compound  space group  case  method  result
HfCoRuGa  F4̄3m, No. 216  99Ru Mössbauer spectrum  r²SCAN  Ru IS vs. Ru metal -0.35 mm/s; signed quadrupole coupling constant (QCC) of Ru 0.00 mm/s
TaRu₂P  Cmcm, No. 63  99Ru Mössbauer spectrum  r²SCAN  Ru IS vs. Ru metal -0.21 mm/s; signed quadrupole coupling constant (QCC) of Ru -0.29 mm/s; main component Vzz of the EFG tensor at Ru -3.80 ×10²¹ V/m²; ηQ(Ru) 0.26
Ca₂ErRuO₆  P2₁/c, No. 14  99Ru Mössbauer spectrum  r²SCAN  Ru IS vs. Ru metal 0.07 mm/s; signed quadrupole coupling constant (QCC) of Ru -0.10 mm/s; main component Vzz of the EFG tensor at Ru -1.24 ×10²¹ V/m²; ηQ(Ru) 0.80
Ru₂GaGe  P4/mmm, No. 123  99Ru Mössbauer spectrum  r²SCAN  Ru IS vs. Ru metal -0.62 mm/s; signed quadrupole coupling constant (QCC) of Ru -0.01 mm/s; main component Vzz of the EFG tensor at Ru -0.178 ×10²¹ V/m²; ηQ(Ru) 0.00
NbRuPt  Cmcm, No. 63  99Ru Mössbauer spectrum  r²SCAN  Ru IS vs. Ru metal -0.10 mm/s; signed quadrupole coupling constant (QCC) of Ru 0.03 mm/s
Ti₃RuPd₂  P4/mmm, No. 123  99Ru Mössbauer spectrum  r²SCAN  Ru IS vs. Ru metal 0.11 mm/s; signed quadrupole coupling constant (QCC) of Ru 0.18 mm/s; main component Vzz of the EFG tensor at Ru 2.28 ×10²¹ V/m²; ηQ(Ru) 0.00
NdRu₂B₂  Fddd, No. 70  99Ru Mössbauer spectrum  r²SCAN  Ru IS vs. Ru metal 0.00 mm/s; signed quadrupole coupling constant (QCC) of Ru 0.93 mm/s; main component Vzz of the EFG tensor at Ru 12.0 ×10²¹ V/m²; ηQ(Ru) 0.58
CaAg₂RuF₈  P2/m, No. 10  99Ru Mössbauer spectrum  r²SCAN  Ru IS vs. Ru metal -0.39 mm/s; signed quadrupole coupling constant (QCC) of Ru 1.28 mm/s; main component Vzz of the EFG tensor at Ru 16.5 ×10²¹ V/m²; ηQ(Ru) 0.20
Ru₂MoGe  P4/mmm, No. 123  99Ru Mössbauer spectrum  r²SCAN  Ru IS vs. Ru metal -0.28 mm/s; signed quadrupole coupling constant (QCC) of Ru 0.13 mm/s; main component Vzz of the EFG tensor at Ru 1.63 ×10²¹ V/m²; ηQ(Ru) 0.00
FeRuIrSi  F-43m  99Ru Mössbauer spectrum  r²SCAN  Ru IS vs. Ru metal -0.50 mm/s; signed quadrupole coupling constant (QCC) of Ru 0.00 mm/s
Sc₃Zr₃RuTe₂  P6̄2m, No. 189  99Ru Mössbauer spectrum  r²SCAN  Ru IS vs. Ru metal 0.25 mm/s; signed quadrupole coupling constant (QCC) of Ru 0.40 mm/s; main component Vzz of the EFG tensor at Ru 5.19 ×10²¹ V/m²; ηQ(Ru) 0.00
YScRuRh  F-43m  99Ru Mössbauer spectrum  r²SCAN  Ru IS vs. Ru metal -0.22 mm/s; signed quadrupole coupling constant (QCC) of Ru 0.00 mm/s